DFT results

With r2SCAN+rVV10//rev-vdW-DF2, we obtain for the reaction Ru(dmbd)(CO)3* → Ru(CO)3* + dmbd* on Ru(10-15) precovered with 5.9 NH per nm² (1.69 nm² cell, dmbd: 2,3-dimethylbutadiene) (remark: the same calculation in rev-vdW-DF2 missed its lab check on clean surfaces' barriers; the layer rearranges into a higher form than its reference, and a lower one may exist; the search may have missed a lower arrangement of the layer) an apparent activation barrier, referenced to the gas-phase reactant of -2.73 eV. With optB88-vdW//rev-vdW-DF2, we obtain for the reaction Ni(tmeda)Cl2* → NiCl2* + tmeda* on Ni/Si-terminated NiSi(111) precovered with 7.8 Ni per nm² (1.54 nm² cell, tmeda: tetramethylethylenediamine) (remark: the same calculation in rev-vdW-DF2 missed its lab check on clean surfaces' barriers; the path may rise further; only an estimate, as no saddle converged) an apparent activation barrier, referenced to the gas-phase reactant of -2.51 eV.